Crystal	Space group	Functional	Remark	Result
CdLaKO3	P2_1/m	r2SCAN meta-GGA	-	shortest Cd–O bond length 2.36 Å; shortest La–O bond length 2.41 Å; shortest K–O bond length 2.64 Å
La3ZnAl3	C2/m	r2SCAN meta-GGA	-	average Bader volume per La atom 26.8 Å³; average Bader volume per Zn atom 24.5 Å³; average Bader volume per Al atom 27.4 Å³
TmFe4B	P6/mmm	r2SCAN meta-GGA	-	shortest Fe–B bond length 2.10 Å; closest Fe–Fe contact distance 2.47 Å; shortest Tm–B bond length 2.90 Å; shortest Tm–Fe bond length 2.90 Å
UY2Cs2S6	C2/m	r²SCAN+rVV10	-	shortest U–S bond length 2.71 Å; shortest Y–S bond length 2.75 Å; shortest Cs–S bond length 3.50 Å
GaCuNb4C2	P-6m2	r2SCAN meta-GGA	-	interband imaginary permittivity ε″ at 3 eV 20; interband imaginary permittivity ε″ at 5 eV 11
La3BiO	Pm-3m	r²SCAN+rVV10	metallic, and in good metals electrons carry most of the heat	K/G 2.67; speed of longitudinal sound waves 3.74 km s⁻¹; transverse elastic wave velocity v_t 1.87 km s⁻¹; Debye sound velocity v_D 2.10 km s⁻¹; Debye temperature (Θ_D) 212 K; minimum lattice thermal conductivity κ_min 0.48 W/(m K)
Bi3AuSr	Pmn2_1	r²SCAN+rVV10	-	interband imaginary permittivity ε″ at 0.5 eV 50; interband imaginary permittivity ε″ at 0.75 eV 33; interband imaginary permittivity ε″ at 1 eV 32; interband imaginary permittivity ε″ at 1.25 eV 34; interband imaginary permittivity ε″ at 1.5 eV 22; interband imaginary permittivity ε″ at 2 eV 20
CuFeCrO4	P4122	r²SCAN+U shifted to the HSE06 gap	-	energy at which direct absorption first reaches 1 per micrometre 3.65 eV; calculated energy difference ΔE (absorption onset minus band gap) 0.51 eV; energy at which direct absorption first reaches 10 per micrometre 4.81 eV; linear absorption coefficient (direct transitions, 589 nm) 0.00 per μm; ideal solar cell efficiency for a 0.5 μm thick absorber with direct absorption only 1.0 %